{"formula": "AlIrF6", "sg": "R-3, rhombohedral", "xc": "r2SCAN meta-GGA", "heat of formation [eV/atom]": -2.7}
{"formula": "Na2LiSbSe4", "sg": "I-4", "xc": "SevenNet-l3i5 (machine-learned potential)", "heat of formation [eV/atom]": -0.7}
{"formula": "LuTe", "sg": "P-6m2, hexagonal", "xc": "HSE06 hybrid DFT", "heat of formation [eV/atom]": -1.3}
{"formula": "InTlPt4Hf4Sb2", "sg": "I-4, tetragonal", "xc": "PET-OMat-S+D3(BJ) (machine-learned potential)", "heat of formation [eV/atom]": -0.8}
{"formula": "SrLuF5", "sg": "Immm", "xc": "HSE06 hybrid DFT", "heat of formation [eV/atom]": -4.1}
{"formula": "PdCoSi2", "sg": "P4mm, tetragonal", "xc": "RPA@r²SCAN", "heat of formation [eV/atom]": -0.3}
{"formula": "CrK2Cl2Br2", "sg": "I4/mmm, tetragonal", "xc": "r2SCAN meta-GGA", "heat of formation [eV/atom]": -1.8}
{"formula": "BaSiS3", "sg": "C2/m, monoclinic", "xc": "HSE06 hybrid DFT", "heat of formation [eV/atom]": -1.5}
{"formula": "PdSe2", "sg": "C2/c, monoclinic", "xc": "optPBE-vdW", "heat of formation [eV/atom]": -0.3}
{"formula": "NiCr3P4", "sg": "Cc, monoclinic", "xc": "r2SCAN meta-GGA", "remark": "doubtful: it includes the strain energy of another functional's geometry", "heat of formation [eV/atom]": -0.4}
{"formula": "Cd2SSe", "sg": "P4/mmm", "xc": "AM05", "heat of formation [eV/atom]": -0.4}
{"formula": "NaLi5O6", "sg": "R32", "xc": "vdW-DF", "remark": "doubtful: it includes the strain energy of another functional's geometry", "heat of formation [eV/atom]": -1.6}
{"formula": "SnNb3C", "sg": "Cmcm, orthorhombic", "xc": "DFT (PBEsol)", "heat of formation [eV/atom]": -0.4}
{"formula": "HgSiCl6", "sg": "R-3", "xc": "DFT (PBEsol)", "heat of formation [eV/atom]": -0.9}
{"formula": "AgSrBaSb", "sg": "F-43m, cubic", "xc": "r²SCAN+rVV10", "heat of formation [eV/atom]": -0.8}
{"formula": "Al6Mn5", "sg": "Immm, orthorhombic", "xc": "DFT (PBEsol)", "heat of formation [eV/atom]": -0.2}